Simulation summary

Crystal & Symmetry & Case & Theory & Remark & Result & experiment \\
\hline
Al2 As3 Ga1 In1 Sb1 & Pm & - & DFT (PBEsol) & - & E$_{form}$ -0.22 eV per atom & - \\
Au2 Ni3 & R-3m & - & SevenNet-0 (machine-learned potential) & without LO-TO splitting & top zone-centre optical mode 267 cm^-1 & - \\
N2 Ti1 W2 Zr1(010) surface & Amm2 & 7.0 Å film & DFT (PBE) & doubtful: the cell's symmetry or starting geometry may have kept it from a lower structure & work function φ 4.38 eV & - \\
Bi1 Sb1 Sn1 Te4 & R3m & atomically thin sheet, 2 layers & DFT-LDA & doubtful & VBM depth below vacuum 4.97 eV & - \\
In3 Ni2(10-10) surface & P-3m1 & 11.3 Å film & DFT (PBEsol) & - & electronic density of states near the Fermi level (within about 0.2 eV) 0.499 states/eV per atom & - \\
Ga2NAs & P3m1 & (11-20) surface, 3.6 Å film & DFT (PBEsol) & - & VBM depth below vacuum 5.32 eV & - \\
Cd2 S1 Se3 Zn2 & Fmm2 & - & DFT (PBE) & - & m$_e$* 0.08 m_e & - \\
Nb1 O7 Y3 & Cmcm & - & MACE-MPA-0 (machine-learned potential) & - & Debye temperature derived from elastic moduli 556.1 K & - \\
zinc-blende GaSb(110) surface & F-43m & 6.6 Å film & HSE06 hybrid DFT & - & conduction band minimum below the vacuum level 4.34 eV & electron affinity = 4.06 eV (single crystal, (110) face, photoelectric threshold minus gap) \\
Ga2 In1 N3 & Cmc2$_1$ & - & DFT (PBE) & - & direction-averaged hole mass m$_h$ (harmonic mean) 0.322 m_e & - \\
Ga1 In1 Se2 & P3m1 & atomically thin sheet, 1 layer & PET-OMat-S+D3(BJ) (machine-learned potential) & - & E$_{form}$ -0.44 eV per atom & - \\
GaAs & P3m1 & Fe substituting for Ga, 1 in 18 & PBEsol0 & - & net spin magnetization integrated over the cell 1 Bohr magnetons; maximum local spin moment 2.194 Bohr magnetons & - \\
Ni & - & (10-10) slab, about 9 Å thick, with Au for the outermost Ni & DFT (PBE) & - & work function φ 5.22 eV & - \\
GaAl3O6 & R3 & - & DFT (PBE) & - & a 4.872 Å; length of lattice vector c 13.24 Å; density 4.513 g cm⁻³; mean NN distance 1.887 Å; mean interatomic distance between aluminum and its 6 nearest neighbouring atoms 1.936 Å & - \\
Ba2NaOsO6 & Fm-3m & Cs substituting for Ba, 1 in 8 & r2SCAN meta-GGA & doubtful: it includes the strain energy of another functional's geometry & substitution energy E$_{sub}$ 3.53 eV & - \\
Ge1 O8 Si3 & C2 & - & revPBE & - & m$_e$* 0.66 m_e & - \\
Co2 Pd1(110) surface & I4/mmm & 7.5 Å film & DFT (PBE) & - & work function φ 4.78 eV & - \\
Ge3 N8 Si3 & P-6 & - & AM05 & doubtful: it includes the strain energy of another functional's geometry & E$_{form}$ -0.61 eV per atom & - \\
Co1 F6 K1 Na2 & Fm-3m & - & DFT (PBEsol) & - & density 2.665 g cm⁻³; mean NN distance 2.186 Å; a 8.631 Å; mean interatomic distance between potassium and its 6 nearest neighbouring atoms 2.412 Å; mean interatomic distance between sodium and its 6 nearest neighbouring atoms 3.062 Å & - \\
Mo1 Se1 Te1 & - & atomically thin sheet & GLLB-SC & - & m$_e$* 0.59 m_e & - \\
Cd1 Mg1 O4 Zn2 & Cm & - & MACE-MPA-0 (machine-learned potential) & - & minimum optical phonon frequency ω$_{min}$ at the Γ point (imaginary modes negative) 66.60 cm^-1 & - \\
C1 Mg1 O3(110) surface & Pnma & 4.7 Å film & DFT (PBE) & - & VBM depth below vacuum 6.72 eV & - \\
Se1 Te1 Zn2(11-20) surface & R3m & 8.4 Å film & DFT (PBE) & - & specific surface energy 0.22 J/m^2 & - \\
Br6 Ir1 Ti1 & C2 & atomically thin sheet, 1 layer & r²SCAN+rVV10 & - & calculated band gap 0.63 eV & - \\